First-principles data

Within DD-RSH-CAM, Mo at the Al position in GaAl₃P₄ in P4̄3m, no. 215 (ordered phase of the alloy) is found to have a closest molybdenum–phosphorus distance, charge state +1 of 2.37 angstrom, an off-centre displacement of the Mo atom at charge +1 of 0.01 angstrom, a closest molybdenum–phosphorus distance, charge state 0 of 2.41 angstrom, an off-centre displacement of the Mo atom at charge 0 of 0.07 angstrom, a closest molybdenum–phosphorus distance, charge state -1 of 2.44 angstrom and an off-centre displacement of the Mo atom at charge -1 of 0.02 angstrom.
Mo at the Ga position in 3C-GaP was studied in r²SCAN, where its closest molybdenum–phosphorus distance, charge state +1 equals 2.38 angstrom, its off-centre displacement of the Mo atom at charge +1 equals 0.08 angstrom, its closest molybdenum–phosphorus distance, charge state 0 equals 2.36 angstrom, its off-centre displacement of the Mo atom at charge 0 equals 0.04 angstrom, its closest molybdenum–phosphorus distance, charge state -1 equals 2.32 angstrom and its off-centre displacement of the Mo atom at charge -1 equals 0.00 angstrom.